DFT results

r2SCAN+rVV10 run on C17H9Cl2NO3Pb (10-1) (space group P-1), terminated by HCl (out of C2OH2Cl) over H (out of CH2), CH (out of CH2), C2OH (out of C2OH2Cl) and C, from the bulk band edges finished: conduction band minimum below the vacuum level = 4.54 eV
HSE06 run on As1 Ba1 F1 Zn1 (101) (space group P4/nmm), terminated by Ba over ZnF, from the bulk band edges finished: conduction band minimum below the vacuum level = 1.61 eV
HSE06 run on As2 O9 Sr2 V1 (10-1) (space group Cc), terminated by O over O and O, from the bulk band edges finished: conduction band minimum below the vacuum level = 3.73 eV
r2SCAN run on Al1 Cu2 Ga1 S4 (101) (space group I-4), terminated by S over Al, S and Ga, from the bulk band edges finished: conduction band minimum below the vacuum level = 3.86 eV
HSE06 run on Ba3 Lu4 O9 (10-11) (space group R3), terminated by 2 O over Ba, from the bulk band edges finished: conduction band minimum below the vacuum level = 1.40 eV
r2SCAN run on ZnPt(CN)4 (zinc platinocyanide) (space group P42/mcm), (111) face, terminated by half a layer of Pt over ZnCN, from the bulk band edges finished: conduction band minimum below the vacuum level = 3.45 eV
HSE06 run on Ag2SeO4 (silver(I) selenate) (space group Fddd), (111) face, terminated by Ag over O, from the bulk band edges finished: conduction band minimum below the vacuum level = 4.68 eV
HSE06 run on O7 Sb1 Sc3 (011) (space group C2221), terminated by 3 O over O, from the bulk band edges finished: conduction band minimum below the vacuum level = 2.67 eV
HSE06 run on Ag7 P1 S6 (111) (space group P213), terminated by 3 S over 6 Ag, 3 Ag, 3 Ag (out of Ag3S) and 4 S, from the bulk band edges finished: conduction band minimum below the vacuum level = 3.98 eV
HSE06 run on La2 O1 Se2 (101) (space group Pnma), terminated by Se (out of LaSe) over La (out of LaSe) and Se, from the bulk band edges finished: conduction band minimum below the vacuum level = 3.64 eV
r2SCAN run on Mg1 O3 Pd1 (10-11) (space group R3c), terminated by O over Mg, O and Pd, from the bulk band edges finished: conduction band minimum below the vacuum level = 5.24 eV
r2SCAN run on half-Heusler TiRhSb (100), terminated by Rh over TiSb, from the bulk band edges finished: conduction band minimum below the vacuum level = 3.50 eV